{"formula": "Ba(110) on top of Hf-terminated SrHfO3(101)", "xc": "r²SCAN+rVV10", "interfacial separation [angstrom]": 1.98}
{"formula": "Pd(001) on top of β-gallia-type Ga2O3(100)", "xc": "r²SCAN+rVV10", "interfacial separation [angstrom]": 2.26}
{"formula": "Pd(001) on top of AlN(10−10)", "xc": "r²SCAN+rVV10", "interfacial separation [angstrom]": 2.03}
{"formula": "Pt3Sn(111) on top of S-terminated Ti2SC(0001)", "xc": "r²SCAN+rVV10", "interfacial separation [angstrom]": 2.35}
{"formula": "Zn(0001) on top of ZrC(110)", "xc": "r²SCAN+rVV10", "interfacial separation [angstrom]": 2.14}
{"formula": "Na(110) on top of LaOBr(001)", "xc": "r²SCAN+rVV10", "interfacial separation [angstrom]": 2.87}
{"formula": "Mo(110) on SrMoO4(001) (scheelite structure)", "xc": "r²SCAN+rVV10", "interfacial separation [angstrom]": 1.72}
{"formula": "Ta(110) on top of Li2O(111)", "xc": "r²SCAN+rVV10", "interfacial separation [angstrom]": 2.91}
{"formula": "Ru(0001) on top of AlF3(10−10)", "xc": "r²SCAN+rVV10", "interfacial separation [angstrom]": 2.98}
{"formula": "Ag(111) on top of Y2Si2O7(110)", "xc": "r²SCAN+rVV10", "interfacial separation [angstrom]": 2.39}
{"formula": "Sr(111) on top of HfC(110)", "xc": "r²SCAN+rVV10", "interfacial separation [angstrom]": 2.02}
{"formula": "Ag(001) on Nb2O5(111) (B-type pentoxide structure)", "xc": "r²SCAN+rVV10", "interfacial separation [angstrom]": 1.97}
{"formula": "Pt(111) on top of Sc2Si2O7(110)", "xc": "r²SCAN+rVV10", "interfacial separation [angstrom]": 2.13}
{"formula": "Co(0001) on top of β-silicon nitride-type Si3N4(10−10)", "xc": "r²SCAN+rVV10", "interfacial separation [angstrom]": 1.80}
{"formula": "Cu(111) on top of SrF2(111)", "xc": "r²SCAN+rVV10", "interfacial separation [angstrom]": 2.42}
{"formula": "Ta(110) on RuSi(110) (caesium chloride structure)", "xc": "r²SCAN+rVV10", "interfacial separation [angstrom]": 2.05}
{"formula": "CuPd(110) on top of anatase-type TiO2(001)", "xc": "r²SCAN+rVV10", "interfacial separation [angstrom]": 1.89}
{"formula": "Cu(111) on top of 4H-type SiC(10−10)", "xc": "r²SCAN+rVV10", "interfacial separation [angstrom]": 1.56}
{"formula": "W(110) on top of TeO2(100)", "xc": "r²SCAN+rVV10", "remark": "the interface didn't stay intact", "interfacial separation [angstrom]": 1.11}
{"formula": "CuPd(110) on top of LaGaO3(010)", "xc": "r²SCAN+rVV10", "interfacial separation [angstrom]": 1.62}
{"formula": "Os(0001) on top of Pb-terminated PbTiO3(100)", "xc": "r²SCAN+rVV10", "interfacial separation [angstrom]": 2.26}
{"formula": "Fe(110) on top of Ta3N5(110)", "xc": "r²SCAN+rVV10", "interfacial separation [angstrom]": 1.49}
{"formula": "Cd(0001) on top of NbN(110)", "xc": "r²SCAN+rVV10", "interfacial separation [angstrom]": 2.49}
{"formula": "Pb(111) on Mo2C(101) (ζ-Fe2N structure)", "xc": "r²SCAN+rVV10", "interfacial separation [angstrom]": 2.00}